polar orthorhombic (Pca21) Hf0.5Zr0.5O2 with Zn on 6.25% of the cation sites and W on 6.25% of the cation sites, stress-free, one quasi-random Hf14Zr14Zn2W2O64 cell, uniform polarization reversal with the polar and spacer layers swapping roles
functional: r²SCAN
remark: not checked against measurements
ΔE between final and initial polarization states, E_final − E_initial, with dopants kept on their original sites: 7.2 meV per formula unit
Ps = ΔP/2 along the c axis: 50.2 μC/cm2

polar Pca2₁ phase of ZrO2 with 6.25 cat.% Mg and compensating vacancies on 3.12% of O sites, biaxially strained (+2%) (001) film, single Zr30Mg2O62 SQS, coherent polarization reversal by exchange of the polar and nonpolar spacer layers
functional: r2SCAN+rVV10
remark: not checked against measurements
ΔE between final and initial polarization states, E_final − E_initial, with dopants kept on their original sites: 15.3 meV per formula unit
Ps = ΔP/2 along the c axis: 37.1 μC/cm2

polar o-phase (Pca21) Hf0.5Zr0.5O2 containing uncompensated O vacancies at a site concentration of 1.56%, (001) film, +2% biaxial strain, Hf16Zr16O63 SQS cell, homogeneous polarization switching via the tetragonal phase
functional: r²SCAN
remark: not checked against measurements; the tetragonal structure is no minimum here, so the path may pass by others
ΔE between final and initial polarization states, E_final − E_initial, with dopants kept on their original sites: -0.4 meV per formula unit
Ps = ΔP/2 along the c axis: 44.5 μC/cm2

polar orthorhombic (Pca21) ZrO2 with La on 6.25% of the cation sites, compensating vacancies on 1.56% of the O sites and uncompensated vacancies on 3.12% of the O sites, stress-free, one quasi-random Zr30La2O61 cell, uniform polarization reversal with oxygen crossing the cation planes, through Pbcm
functional: PBEsol
remark: not checked against measurements; an electronic state is unsure
ΔE between final and initial polarization states, E_final − E_initial, with dopants kept on their original sites: 4.9 meV per formula unit

Hf0.5Zr0.5O2:(Sr,W) in the polar Pca2₁ phase, on 3.12% and 3.12% of cation sites respectively, unstressed, one Hf15Zr15SrWO64 SQS, uniform polarization inversion, polar → tetragonal → reversed polar
functional: PBEsol
remark: not checked against measurements
ΔE between final and initial polarization states, E_final − E_initial, with dopants kept on their original sites: -4.6 meV per formula unit
Ps = ΔP/2 along the c axis: 53.1 μC/cm2

Hf0.5Zr0.5O2:(La,Ta) in the polar Pca2₁ phase, on 6.25% and 6.25% of cation sites respectively, (001) film, 0% biaxial strain, Hf14Zr14La2Ta2O64 SQS cell, homogeneous polarization switching via the tetragonal phase
functional: LDA
remark: not checked against measurements
ΔE between final and initial polarization states, E_final − E_initial, with dopants kept on their original sites: -7.3 meV per formula unit
Ps = ΔP/2 along the c axis: 53.4 μC/cm2

polar orthorhombic (Pca21) ZrO2 with Ca on 3.12% of the cation sites and Nb on 6.25% of the cation sites, stress-free, one quasi-random Zr29Nb2CaO64 cell, uniform polarization reversal with the polar and spacer layers swapping roles
functional: r2SCAN+rVV10
remark: not checked against measurements
ΔE between final and initial polarization states, E_final − E_initial, with dopants kept on their original sites: -0.3 meV per formula unit
Ps = ΔP/2 along the c axis: 53.8 μC/cm2

w-GaN:Sb with Sb at 16.7% of cation sites, zero external stress, single Ga40Sb8N48 SQS cell, concerted ferroelectric switching via layered hexagonal geometry
functional: LDA
remark: not checked against measurements; an electronic state is unsure; a structure has almost no gap, so the k-mesh may be too coarse
ΔE between final and initial polarization states, E_final − E_initial, with dopants kept on their original sites: 10.7 meV per formula unit

Ca-Ti co-doped wurtzite Al0.67Sc0.33N with 4.17% Ca and 4.17% Ti on the cation sites, zero external stress, single Al28Sc16Ti2Ca2N48 SQS cell, concerted ferroelectric switching via layered hexagonal geometry
functional: r²SCAN
remark: not checked against measurements
ΔE between final and initial polarization states, E_final − E_initial, with dopants kept on their original sites: 13.1 meV per formula unit
Ps = ΔP/2 along the c axis: 107.3 μC/cm2

HfO2:(Ca,Mo) in the polar Pca2₁ phase, on 3.12% and 3.12% of cation sites respectively, mechanically free, single SQS configuration Hf30CaMoO64, uniform polarization flip, spacer layers turn polar and polar layers turn into spacers
functional: LDA
remark: not checked against measurements
ΔE between final and initial polarization states, E_final − E_initial, with dopants kept on their original sites: 0.5 meV per formula unit
Ps = ΔP/2 along the c axis: 56.6 μC/cm2

polar orthorhombic (Pca21) Hf0.5Zr0.5O2 with Al on 3.12% of the cation sites and H on 1.56% of the anion sites, stress-free, one quasi-random Zr16Hf15AlO63H cell, uniform polarization reversal with the polar and spacer layers swapping roles
functional: LDA
remark: not checked against measurements
ΔE between final and initial polarization states, E_final − E_initial, with dopants kept on their original sites: 17.1 meV per formula unit
Ps = ΔP/2 along the c axis: 54.2 μC/cm2

polar Pca2₁ phase of Hf0.5Zr0.5O2 with 3.12 cat.% Ba and compensating vacancies on 1.56% of O sites, biaxially strained (+1%) (111) film, single Zr16Hf15BaO63 SQS, coherent polarization reversal by exchange of the polar and nonpolar spacer layers
functional: PBEsol
remark: not checked against measurements
ΔE between final and initial polarization states, E_final − E_initial, with dopants kept on their original sites: 21.4 meV per formula unit
Ps = ΔP/2 along the c axis: 47.8 μC/cm2